Q: What does AM05 give for C2 Ta1 V2 (space group C2/c) (lattice parameters set to Zr$_{2}$TaC$_{2}$ values)?
A: The density of states N(E) averaged over approximately E$_{F}$ ± 0.2 eV is 0.758 states/eV per atom, the spin polarization ratio near the Fermi energy is 23.90 % and the maximum local spin moment is 0.749 μB.

Q: What does HSE06 give for Ni2 Pd1 Sn1 (space group P4/mmm)?
A: The density of states N(E) averaged over approximately E$_{F}$ ± 0.2 eV is 0.267 states/eV per atom and the average Fermi velocity is 3.643 10⁵ m/s.

Q: What does r2SCAN give for Co5 Fe2 Mn1 Pt2 (space group P4/mmm)?
A: The density of states N(E) averaged over approximately E$_{F}$ ± 0.2 eV is 0.497 states/eV per atom, the spin polarization ratio near the Fermi energy is -51.92 % and the maximum local spin moment is 3.524 μB.

Task: estimate the rMS-RPBEl result for W1 Zn2 Zr5 (space group I4/mmm) (-3% isotropic strain within the (110) plane).
Answer: density of states N(E) averaged over approximately E$_{F}$ ± 0.2 eV 1.108 states/eV per atom

Q: What does r2SCAN give for Hf6 N1 O1 (space group R-3) (at 6 gigapascals)?
A: The density of states N(E) averaged over approximately E$_{F}$ ± 0.2 eV is 0.411 states/eV per atom.

Q: What does HSE06 give for MgAuSb (space group F-43m) (-2% biaxial strain in the (001) plane)?
A: The density of states N(E) averaged over approximately E$_{F}$ ± 0.2 eV is 0.089 states/eV per atom, the strain energy is 4.593 meV/atom and the mean biaxial stress (tension positive) is -1.698 GPa.

Q: What does HSE06 give for Cu1 Ge1 La1 (space group P-6m2) (under biaxial strain of +1.5% in the (0001) plane, other dimensions fixed)?
A: The density of states N(E) averaged over approximately E$_{F}$ ± 0.2 eV is 0.411 states/eV per atom, the average Fermi velocity is 2.766 10⁵ m/s, the strain energy is 6.361 meV/atom and the mean biaxial stress (tension positive) is 3.005 GPa.

Q: What does r2SCAN+rVV10 give for Ag3 Al3 Co2 (space group P4/mmm) (at 7.5 gigapascals)?
A: The density of states N(E) averaged over approximately E$_{F}$ ± 0.2 eV is 0.344 states/eV per atom, the spin polarization ratio near the Fermi energy is -14.04 % and the maximum local spin moment is 1.107 μB.

Q: What does PBEsol give for Ca2 Mo1 O6 Ru1 (space group C2/m)?
A: The density of states N(E) averaged over approximately E$_{F}$ ± 0.2 eV is 0.573 states/eV per atom.

Task: estimate the GAM result for Nb3Hf3GeSi2 (space group P-62m).
Answer: density of states N(E) averaged over approximately E$_{F}$ ± 0.2 eV 0.567 states/eV per atom

Task: estimate the SCAN result for Ag1 Al1 Cu1 Lu1 (space group F-43m).
Answer: density of states N(E) averaged over approximately E$_{F}$ ± 0.2 eV 0.350 states/eV per atom and average Fermi velocity 7.029 10⁵ m/s

Q: What does PBEsol give for Au1 In2 Ni2 (space group P3m1)?
A: The density of states N(E) averaged over approximately E$_{F}$ ± 0.2 eV is 0.519 states/eV per atom, the shear modulus (VRH average) is 43.59 GPa, the E$_{VRH}$ is 117.5 GPa, the elastic tensor component C$_{11}$ is 185.9 GPa, the elastic tensor component C$_{12}$ is 113.1 GPa and the elastic tensor component C$_{13}$ is 73.93 GPa.

Q: What does r2SCAN+rVV10 give for Au1 Hf1 Pd1 (space group I4mm)?
A: The density of states N(E) averaged over approximately E$_{F}$ ± 0.2 eV is 0.329 states/eV per atom and the average Fermi velocity is 6.078 10⁵ m/s.

Q: What does MS0 give for Au6 Bi1 Ga1 (space group Pmm2)?
A: The density of states N(E) averaged over approximately E$_{F}$ ± 0.2 eV is 0.294 states/eV per atom.

Q: What does r2SCAN give for Al6 Nb1 (space group C2/m)?
A: The density of states N(E) averaged over approximately E$_{F}$ ± 0.2 eV is 0.457 states/eV per atom.

Task: estimate the mBEEF result for a two-dimensional (2D) nanosheet of Mo1 Te2 (in-plane strain: +3.2%, biaxial) (remark: doubtful: the average over energy may be far from the value at the Fermi level itself, and can even change the other way).
Answer: density of states N(E) averaged over approximately E$_{F}$ ± 0.2 eV 0.150 states/eV per atom

Task: estimate the HSE06 result for Co1 Ga5 U1 (space group P4/mmm) (+1% isotropic strain within the (001) plane).
Answer: density of states N(E) averaged over approximately E$_{F}$ ± 0.2 eV 0.323 states/eV per atom, strain energy 2.208 meV/atom and mean biaxial stress (tension positive) 2.094 GPa

Task: estimate the MS-PBEl result for Hf2 Nb1 Se3 Te3 (space group P3m1) (+2% isotropic strain within the (0001) plane).
Answer: density of states N(E) averaged over approximately E$_{F}$ ± 0.2 eV 0.445 states/eV per atom

Q: What does PBEsol+SOC give for PuOs2Ge2 (space group I4/mmm)?
A: The density of states N(E) averaged over approximately E$_{F}$ ± 0.2 eV is 1.560 states/eV per atom, the maximum local spin moment is 4.521 μB and the maximum absolute site-resolved orbital moment m$_{orb}$ is 2.376 μB.

Q: What does PBEsol give for O1 Si1 V3 (space group Cmcm)?
A: The density of states N(E) averaged over approximately E$_{F}$ ± 0.2 eV is 0.657 states/eV per atom.

Q: What does r2SCAN give for ScPdSn (space group P-62m)?
A: The density of states N(E) averaged over approximately E$_{F}$ ± 0.2 eV is 0.308 states/eV per atom.

Q: What does PBEsol+SOC give for Co2 Fe1 Ni2 Pt1 (space group P4mm)?
A: The density of states N(E) averaged over approximately E$_{F}$ ± 0.2 eV is 1.233 states/eV per atom, the maximum local spin moment is 2.656 μB and the maximum absolute site-resolved orbital moment m$_{orb}$ is 0.093 μB.

Q: What does PBEsol give for C4 Ta3 Zr1 (space group Pm-3m)?
A: The density of states N(E) averaged over approximately E$_{F}$ ± 0.2 eV is 0.285 states/eV per atom.

Q: What does HSE06 give for Sc1 Si2 (space group Cmcm) (+3% shear deformation between [010] and [100])?
A: The density of states N(E) averaged over approximately E$_{F}$ ± 0.2 eV is 0.297 states/eV per atom, the strain energy is 4.307 meV/atom and the σ$_{shear}$ is 2.700 GPa.

Task: estimate the PBEsol result for Cu3 Fe4 Pt2 (space group Imm2).
Answer: density of states N(E) averaged over approximately E$_{F}$ ± 0.2 eV 0.729 states/eV per atom, spin polarization ratio near the Fermi energy -39.96 % and maximum local spin moment 2.682 μB

Q: What does PBEsol give for Co1 Sn1 (space group Pm-3m)?
A: The density of states N(E) averaged over approximately E$_{F}$ ± 0.2 eV is 1.000 states/eV per atom, the average Fermi velocity is 2.379 10⁵ m/s, the spin polarization ratio near the Fermi energy is -62.20 %, the shear modulus (VRH average) is 17.17 GPa, the E$_{VRH}$ is 49.43 GPa and the elastic tensor component C$_{11}$ is 150.1 GPa.

Q: What does AM05 give for Si1 W1 (space group P2$_{1}$3) (lattice parameters set to CrSi values)?
A: The density of states N(E) averaged over approximately E$_{F}$ ± 0.2 eV is 0.464 states/eV per atom.

Task: estimate the HSE06 result for O6 Sr2 Ta1 Zr1 (space group Fm-3m) (lattice parameters set to Ba$_{2}$ZrTaO$_{6}$ values).
Answer: density of states N(E) averaged over approximately E$_{F}$ ± 0.2 eV 0.185 states/eV per atom, shear modulus (VRH average) 76.26 GPa, E$_{VRH}$ 196.1 GPa, elastic tensor component C$_{11}$ 309.8 GPa, elastic tensor component C$_{12}$ 74.10 GPa and elastic tensor component C$_{44}$ 56.59 GPa

Task: estimate the LAK result for SrMg2InGe (space group I4mm) (at 4.5 GPa).
Answer: density of states N(E) averaged over approximately E$_{F}$ ± 0.2 eV 0.216 states/eV per atom

Task: estimate the PBEsol result for As1 Y1 (space group Pm-3m) (lattice parameters set to YSb values).
Answer: density of states N(E) averaged over approximately E$_{F}$ ± 0.2 eV 0.585 states/eV per atom

Q: What does vdW-DF2 give for Fe2IrAl3 (space group P4/mmm)?
A: The density of states N(E) averaged over approximately E$_{F}$ ± 0.2 eV is 0.686 states/eV per atom, the spin polarization ratio near the Fermi energy is -63.95 % and the maximum local spin moment is 0.587 μB.

Q: What does PBEsol give for Mo1 O6 V2 (space group P-31m) (+3.6% isotropic strain within the (0001) plane)?
A: The density of states N(E) averaged over approximately E$_{F}$ ± 0.2 eV is 0.446 states/eV per atom, the spin polarization ratio near the Fermi energy is 66.13 %, the maximum local spin moment is 1.392 μB, the strain energy is 25.69 meV/atom and the mean biaxial stress (tension positive) is 11.76 GPa.